With DFT-PBEsol, we obtain for the band of the O-H stretch of weakly hydrogen-bonded OH bonded to Si (the higher in wavenumber of 2 such; one mode per cell) at the reacting site after the step Mg-O-H* + HfCl4 → Mg-O-HfCl3* + HCl (earlier: MgCp2 binds at O-H and loses Cp as CpH, then H2O replaces the grafted group's Cp with OH, releasing CpH) on α-cristobalite SiO2(101) with 4.9 single silanols per nm² (1.6 nm² cell) (remark: not checked against measurements; the product may have lower forms; rough, from few k-points) an infrared band strength per cell, summed over the two in-plane axes of 340 km/mol.